Compound & System & Functional & Remark & Reaction barrier measured from the adsorbed reactant [eV] \\
\hline
reaction Al(C2H5)3* → Al(C2H5)2* + C2H5* on Al-terminated γ-TiAl(110) precovered with 6.6 C2H5 per nm² & surface cell area 1.37 nm² & RPBE//rev-vdW-DF2 & the surface itself rearranges; an adsorbed state may be short-lived; the barrier may be too high, as the path starts above the reactants' lowest state; the saddle has no imaginary mode on a rigid slab; the layer rearranges into a higher form than its reference, and a lower one may exist; may include a further rebuilding of the surface; the reactant is unbound in this method, so this means little & 5.18 \\